## InGaZnO4 quenched into the amorphous state at 270 K ps⁻¹, O atom (bonded to 1 In and 2 Ga; 2.29 Å from the defect) at an O vacancy (charge +2; the missing O was bonded to 2 In and 1 Ga; nearest metals Ga at 2.1 Å, In at 2.4 Å, In at 2.8 Å, Ga at 3.5 Å and In at 3.8 Å)
r2SCAN results
remark: such values missed their lab check; a learned potential made the glass; includes a lasting rearrangement of the glass
¹⁷O quadrupole coupling constant (C_Q): 6.06 MHz
EFG tensor asymmetry: 0.11

## amorphous In-Ga-Zn-O (In:Ga:Zn = 3:1:1), O atom (bonded to 1 In and 3 Zn at 1.94 to 2.12 Å), no defects, quench #3
r2SCAN results
remark: such values missed their lab check; a learned potential made the glass
¹⁷O quadrupole coupling constant (C_Q): 3.07 MHz
EFG tensor asymmetry: 0.13

## amorphous Ga-Zn mixed oxide with a molar Ga-to-Zn ratio of 1:2, O atom (bonded to 2 Ga and 1 Zn; 2.70 Å from the defect) at interstitial H (charge +1; as a hydroxyl; nearest metals Ga at 2.4 Å, Zn at 2.5 Å, Zn at 2.5 Å, Zn at 2.6 Å and Zn at 2.8 Å)
HSE06 on r2SCAN geometries results
remark: such values missed their lab check; a learned potential made the glass; includes a lasting rearrangement of the glass
¹⁷O quadrupole coupling constant (C_Q): 4.41 MHz

## amorphous In-Ga-Zn oxide (In:Ga:Zn = 4:2:3), O atom (bonded to 3 In and 1 Zn; 3.10 Å from the defect) at an O vacancy (charge +2; the missing O was bonded to 2 In, 1 Ga and 1 Zn; nearest metals In at 2.0 Å, Zn at 2.3 Å, Ga at 2.3 Å, In at 2.7 Å and In at 3.4 Å)
r2SCAN results
remark: such values missed their lab check; a learned potential made the glass; the structure isn't a minimum in HSE06
¹⁷O quadrupole coupling constant (C_Q): -2.22 MHz
EFG tensor asymmetry: 0.85

## In2O3 in the amorphous state, O atom (bonded to 3 In at 2.07 to 2.09 Å), no defects, quench #2
r2SCAN results
remark: such values missed their lab check; a learned potential made the glass
¹⁷O quadrupole coupling constant (C_Q): 3.96 MHz
EFG tensor asymmetry: 0.23

## amorphous Ga-Zn mixed oxide with a molar Ga-to-Zn ratio of 1:5, O atom (bonded to 1 Ga and 3 Zn; 3.12 Å from the defect) at interstitial H (charge -1; as H on metal; nearest metals Zn at 1.6 Å, Zn at 1.7 Å, Zn at 2.2 Å, Zn at 2.8 Å and Zn at 3.2 Å)
HSE06 on r2SCAN geometries results
remark: such values missed their lab check; a learned potential made the glass; usually not the lowest form at this charge; includes a lasting rearrangement of the glass
¹⁷O quadrupole coupling constant (C_Q): 1.46 MHz

## amorphous In-Ga-Zn-O (In:Ga:Zn = 1:1:2), O atom (bonded to 2 In and 2 Zn; 3.19 Å from the defect) at an O vacancy holding one H (charge +1; as H on metal; the missing O was bonded to 1 In, 1 Ga and 2 Zn; nearest metals In at 2.0 Å, Zn at 2.3 Å, Zn at 2.4 Å, Ga at 2.7 Å and Zn at 3.5 Å)
HSE06 on r2SCAN geometries results
remark: such values missed their lab check; a learned potential made the glass; includes a lasting rearrangement of the glass
¹⁷O quadrupole coupling constant (C_Q): -3.22 MHz

## amorphous In-Ga mixed oxide with a molar In-to-Ga ratio of 1:2, O atom (of a hydroxyl; neighbours In at 2.17 Å (which has 5 O), In at 2.23 Å (6 O); H at 0.991 Å; 0.99 Å from the defect) at interstitial H (charge -1; as a hydroxyl; nearest metals In at 2.6 Å, In at 2.8 Å, Ga at 2.9 Å, Ga at 3.0 Å and Ga at 3.4 Å)
r2SCAN results
remark: such values missed their lab check; a learned potential made the glass; metals trap two of the electrons, and in HSE06 such forms are almost never as stable as charge +1
¹⁷O quadrupole coupling constant (C_Q): 5.20 MHz
EFG tensor asymmetry: 0.73